First-principles data

| Formula | Symmetry | Theory | Heat of formation [eV per atom] |
|---|---|---|---|
| monoclinic CsCuTe₃ | C2/c, no. 15 | HSE06 hybrid DFT | -0.47 |